First-principles data

1. Mg2SiGeO6 (P1), +0.75% uniaxial strain along [001]: DFT-r2SCAN volume 10.7 Å^3/atom
2. Ag₂NiSn (#156): DFT-r2SCAN D_calc 9.307 g/cm^3, average nearest-neighbor distance 2.661 angstrom, a-axis lattice constant 3.089 angstrom, lattice parameter c 8.487 angstrom, mean bond length between the Ni site and its 12 nearest neighbours 2.848 angstrom
3. AlGaS₂ (#8): rVV10 (remark: without LO-TO splitting) maximum zone-center phonon frequency (no LO-TO splitting) 414 cm-1
4. Cu₂HgSnSeS₂Te (#8): PBEsol+D3(BJ) D(E) averaged from about 0.2 eV below to about 0.2 eV above E_F 0.077 states/eV per atom
5. Gd₂Ni₂In (#127): DFT-r2SCAN calculated energy band gap 0.00 eV
6. LiCdInSe3 (Cm), +2% biaxial strain in the (010) plane: DFT-HSE06 calculated energy band gap 1.90 eV
7. Na₂BeSnP₂ (#156): SevenNet-l3i5 (machine-learned potential) compression modulus 42 GPa
8. In₅Ga₃P₄As₄ (#8), +1.5% biaxial strain in the (010) plane: DFT-HSE06 volume 25.5 Å^3/atom